Task: estimate the DFT-PBEsol result for Br substituting for Cl in Cs2SeF4Cl2 (space group I4/m) (1 in 8).
Answer: lattice constant a 7.270 Å, lattice constant c 9.739 Å, mean distance from the doped site to its nearest neighbour 2.618 Å and change in volume per atom 0.595 %

Q: What does DFT-PBEsol give for Hg$_2$Zn$_6$SeS$_7$ (space group Cm, no. 8) (dopants on nearby sites)?
A: The interaction energy of the pair (negative for attraction) is 0.072 eV.

Task: estimate the DFT (LDA) result for the S$_\text{Sn}^{×}$ defect in VSnS$_4$ (space group P2/c, no. 13) (24 atoms/cell).
Answer: density of states within about 0.4 eV of the Fermi level 0.524 states/eV per atom, spin polarisation near the Fermi level 22.53 %, net spin moment of the cell 2.31 μB and largest spin moment on one atom 1.089 μB

Q: What does rVV10 give for Hf$_3$ZrSe$_6$Te$_2$ (space group Cm, no. 8)?
A: The formation energy is -1.15 eV per atom.

Q: What does WC give for the Cu$_\text{Pd}$ defect in Ti$_6$PdAu (space group Pm$\bar{3}$, no. 200) (substitution level 1/4)?
A: The density of states within about 0.4 eV of the Fermi level is 1.235 states/eV per atom.

Task: estimate the DFT (r2SCAN) result for Mg$_2$YCu$_2$Ge$_2$ (space group R$\bar{3}$m, no. 166).
Answer: formation energy -0.43 eV per atom

Task: estimate the r2SCAN-L result for NbVF$_6$ (space group Fm$\bar{3}$m, no. 225) (remark: not the ground state).
Answer: density of states within about 0.4 eV of the Fermi level 0.741 states/eV per atom, spin polarisation near the Fermi level -35.00 % and largest spin moment on one atom 2.533 μB

Q: What does DFT (r2SCAN) give for HfZr3O (space group Pm-3m)?
A: The volume is 18.7 Å³ per atom.